Crystal & Space group & Functional & Formation enthalpy [eV atom⁻¹] & observed \\
\hline
Ba$_2$GaO$_2$N & No. 15 & r2SCAN & -2.0 & - \\
V5Se2S6 & C2/m & r2SCAN & -1.1 & - \\
thortveitite (Sc2Si2O7) & C2/m & r2SCAN+rVV10 & -3.5 & - \\
ThPtSn & F-43m & r2SCAN & -1.2 & - \\
MgTi$_5$N$_6$ & No. 12 & r2SCAN & -1.8 & - \\
AgZn2GaSe4 & I-42m & r2SCAN & -0.7 & - \\
silica (SiO$_2$) & No. 4 & r2SCAN & -1.7 & SiO2 (low quartz, P3121): formation enthalpy = -910.86 kJ/mol, or -3.1468 eV/atom (298.15 K, fluorine combustion calorimetry) \\
tungsten sulfoselenide (WSeS) & No. 187 & HSE06+D3 & -0.8 & - \\
CrSi2-type tantalum digermanide & - & r2SCAN & -0.2 & - \\
Li$_3$W$_2$N$_4$ & No. 187 & r2SCAN & -0.8 & - \\
Y$_3$AlB & No. 221 & r2SCAN & -0.2 & - \\
WSiP3 & R3m & rev-vdW-DF2 & -0.1 & - \\
chromium vanadate-III & - & r2SCAN & -2.5 & - \\
SrOsRhP$_2$ & No. 119 & r2SCAN & -1.0 & - \\
BaCoO$_2$ & No. 152 & r2SCAN+U & -2.1 & - \\
Sr$_5$P$_3$H & No. 193 & r2SCAN+rVV10 & -1.2 & - \\
Tl$_4$Ni$_3$PdO$_{14}$ & No. 166 & r2SCAN+U & -0.8 & - \\
TiW$_2$O$_8$ & No. 15 & r2SCANh & -2.5 & - \\
MgAuSb & No. 120 & r2SCAN & -0.4 & - \\
LiInSi & No. 216 & r2SCAN+rVV10 & -0.2 & - \\
LiNb$_5$C$_4$O$_2$ & No. 164 & r2SCAN & -1.2 & - \\
Cu3Ga2RhO6 & P63/mcm & r2SCAN+U & -1.4 & - \\
Ag$_2$CuAsSe$_4$ & No. 82 & HSE06+D3 & -0.1 & - \\
Nb$_{19}$Ge$_5$ & No. 147 & r2SCAN & -0.3 & - \\
HfMoB$_4$ & No. 191 & r2SCAN & -0.7 & - \\
chromium trihydride (CrH$_3$) & No. 167 & r2SCAN & 0.1 & - \\
Ti$_2$W$_7$Sn & No. 123 & r2SCAN & -0.1 & - \\
CeMg2Si2-type BaPd$_2$As$_2$ & - & r2SCAN & -0.9 & - \\
Au & Fm-3m & r2SCAN & 0.0 & - \\
RhSn$_3$F$_3$ & No. 167 & r2SCAN+rVV10 & -1.7 & - \\
germanium selenide (GeSe) & No. 186 & r2SCAN+rVV10 & -0.2 & GeSe (Pnma): formation enthalpy = -50.3 kJ/mol (298.15 K, fluorine combustion calorimetry) \\
AgScS$_2$ & No. 156 & r2SCAN+rVV10 & -1.4 & - \\